Calculated properties

r²SCAN gives CaZn10Al2 (space group Fmmm) a mean Bader basin volume (Ca) of 13.8 Å³, a mean Bader basin volume (Zn) of 16.5 Å³ and a mean Bader basin volume (Al) of 12.8 Å³.